DFT results

harmonic transition-state theory on RPBE//rev-vdW-DF2 predicts that the surface reaction TaI5* + SiH3* ⟶ TaI4* + SiH3I* on the Si-terminated TaSi2(10-12) slab (remark: close to its periodic image, so may depend on the cell's size; the barrier may be far too high, as the path may not begin at the reactant's lowest pose; further bonds break past the saddle) has a log10 k_fwd (s⁻¹ per site, unit coverages) at 200 °C of -1.0, a log10 k_fwd (s⁻¹ per site, unit coverages) at 300 °C of 1.4, a log10 k_fwd (s⁻¹ per site, unit coverages) at 400 °C of 3.2 and a base-10 logarithm of the per-site reverse rate constant in s⁻¹ at 300 °C and unit coverages of -1.2.
harmonic transition-state theory on rev-vdW-DF2 predicts that the loss of one F atom from adsorbed BF2 to the Mo(321) surface, leaving BF* and F*, at a boron precoverage of 23.4 atoms per nm² (supercell area of 1.11 nm²) (remark: this method missed its lab check on clean surfaces' barriers; the layer has a lower arrangement that the search missed; the barrier may be too high, as the path starts above the reactants' lowest state; the surface itself rearranges; the layer rearranges into a lower form than its reference) has a decadic logarithm of the forward rate coefficient in s⁻¹ at 200 °C of 0.9, a decadic logarithm of the forward rate coefficient in s⁻¹ at 300 °C of 2.8 and a decadic logarithm of the forward rate coefficient in s⁻¹ at 400 °C of 4.3.
harmonic transition-state theory on optB88-vdW//rev-vdW-DF2 gives *RuO4 → *RuO3 + *O over Ru(10-11) (remark: the same calculation in rev-vdW-DF2 missed its lab check on barriers; it probably has a faster way to split) a decadic logarithm of the forward rate coefficient in s⁻¹ at 200 °C of 11.1, a decadic logarithm of the forward rate coefficient in s⁻¹ at 300 °C of 11.3, a decadic logarithm of the forward rate coefficient in s⁻¹ at 400 °C of 11.5, a base-10 logarithm of the per-site reverse rate constant in s⁻¹ at 300 °C and unit coverages of 7.9 and a log10 of the fraction of gas-phase collisions with the surface that lead to reaction at 300 °C of 0.0.
harmonic transition-state theory on rev-vdW-DF2 gives SiHCl2(ads) → SiHCl(ads) + Cl(ads) on HfSi(210) (Si termination, b < c < a setting) (remark: this method missed its lab check on barriers) a decadic logarithm of the forward rate coefficient in s⁻¹ at 200 °C of 11.8, a decadic logarithm of the forward rate coefficient in s⁻¹ at 300 °C of 12.0, a decadic logarithm of the forward rate coefficient in s⁻¹ at 400 °C of 12.1 and a base-10 logarithm of the per-site reverse rate constant in s⁻¹ at 300 °C and unit coverages of 8.9.
harmonic transition-state theory on r²SCAN+rVV10//rev-vdW-DF2 predicts that the reaction Ta(N(CH3)2)3(NH)* → Ta(N(CH3)2)3* + NH* on N-terminated ε-TaN(10-11) (remark: the same calculation in rev-vdW-DF2 missed its lab check on barriers; the saddle has no imaginary mode on a rigid slab) has a decadic logarithm of the forward rate coefficient in s⁻¹ at 200 °C of 0.7, a decadic logarithm of the forward rate coefficient in s⁻¹ at 300 °C of 2.8, a decadic logarithm of the forward rate coefficient in s⁻¹ at 400 °C of 4.2 and a base-10 logarithm of the per-site reverse rate constant in s⁻¹ at 300 °C and unit coverages of 3.3.
harmonic transition-state theory on RPBE//rev-vdW-DF2 predicts that CH2N* → CH2* + N* on the Si-terminated NbSi2(10-12) surface (remark: the surface itself rearranges) has a decadic logarithm of the forward rate coefficient in s⁻¹ at 200 °C of 3.8, a decadic logarithm of the forward rate coefficient in s⁻¹ at 300 °C of 5.4, a decadic logarithm of the forward rate coefficient in s⁻¹ at 400 °C of 6.5 and a base-10 logarithm of the per-site reverse rate constant in s⁻¹ at 300 °C and unit coverages of 0.9.
harmonic transition-state theory on RPBE//rev-vdW-DF2 gives the formation of Mo(NH2)Cl3* and HCl* from Mo(HCl)(NH2)Cl3* on the Mo/N-terminated (001) facet of β-phase Mo2N a decadic logarithm of the forward rate coefficient in s⁻¹ at 200 °C of 13.0, a decadic logarithm of the forward rate coefficient in s⁻¹ at 300 °C of 13.1, a decadic logarithm of the forward rate coefficient in s⁻¹ at 400 °C of 13.0 and a base-10 logarithm of the per-site reverse rate constant in s⁻¹ at 300 °C and unit coverages of 12.6.
harmonic transition-state theory on r²SCAN+rVV10//rev-vdW-DF2 gives loss of one H atom from adsorbed SiH3 to the surface, forming SiH2* and H*, on Si-terminated MoSi2(112) in the tetragonal phase (remark: the same calculation in rev-vdW-DF2 missed its lab check on barriers; the saddle has no imaginary mode on a rigid slab) a decadic logarithm of the forward rate coefficient in s⁻¹ at 200 °C of 9.2, a decadic logarithm of the forward rate coefficient in s⁻¹ at 300 °C of 9.6, a decadic logarithm of the forward rate coefficient in s⁻¹ at 400 °C of 9.9 and a base-10 logarithm of the per-site reverse rate constant in s⁻¹ at 300 °C and unit coverages of 6.3.
harmonic transition-state theory on optB88-vdW//rev-vdW-DF2 gives c-[CCCH2CH2CCHCH2CH]* + O* → c-[CCCH2CH2CCCH2CH]* + OH* on Ir(111) (remark: the same calculation in rev-vdW-DF2 missed its lab check on barriers) a log10 k_fwd (s⁻¹ per site, unit coverages) at 200 °C of -0.4, a log10 k_fwd (s⁻¹ per site, unit coverages) at 300 °C of 2.1, a log10 k_fwd (s⁻¹ per site, unit coverages) at 400 °C of 3.8 and a base-10 logarithm of the per-site reverse rate constant in s⁻¹ at 300 °C and unit coverages of 3.7.
harmonic transition-state theory on rev-vdW-DF2 gives bond scission in SiH3N(C(CH3)(NCH(CH3)2))(CH(CH3)2)* giving iPr-amd* + SiH3* on CoSi(100) with mixed Co/Si termination (iPr-amd: N,N'-diisopropylacetamidinate) (remark: this method missed its lab check on barriers; a lower path, on which other bonds change too, may exist; it probably has a faster way to split) a decadic logarithm of the forward rate coefficient in s⁻¹ at 200 °C of -4.6, a decadic logarithm of the forward rate coefficient in s⁻¹ at 300 °C of -1.6, a decadic logarithm of the forward rate coefficient in s⁻¹ at 400 °C of 0.5, a base-10 logarithm of the per-site reverse rate constant in s⁻¹ at 300 °C and unit coverages of -6.5 and a log10 of the fraction of gas-phase collisions with the surface that lead to reaction at 300 °C of -0.3.
harmonic transition-state theory on r²SCAN+rVV10//rev-vdW-DF2 predicts that the reaction Rh(acac)3* → Rh(acac)2* + acac* on Rh(111) precovered with 3.8 NH per nm² (1.57 nm² cell, acac: acetylacetonate) (remark: the same calculation in rev-vdW-DF2 missed its lab check on clean surfaces' barriers; the energy of spin polarization is rev-vdW-DF2's; only an estimate, as no saddle converged; the slab's lower magnetic state isn't used; may be too fast, as any rise to the separated fragments isn't counted) has a decadic logarithm of the forward rate coefficient in s⁻¹ at 200 °C of -2.5, a decadic logarithm of the forward rate coefficient in s⁻¹ at 300 °C of 0.3 and a decadic logarithm of the forward rate coefficient in s⁻¹ at 400 °C of 2.2.
harmonic transition-state theory on RPBE//rev-vdW-DF2 gives the surface step Co(CH3)Cl* + H* → CoCl* + CH4* on the (0001) face of cobalt (remark: the saddle is only one stage's, and another may be higher; DFT didn't follow the whole path) a log10 k_fwd (s⁻¹ per site, unit coverages) at 200 °C of 6.8, a log10 k_fwd (s⁻¹ per site, unit coverages) at 300 °C of 8.1, a log10 k_fwd (s⁻¹ per site, unit coverages) at 400 °C of 9.0 and a base-10 logarithm of the per-site reverse rate constant in s⁻¹ at 300 °C and unit coverages of 1.1.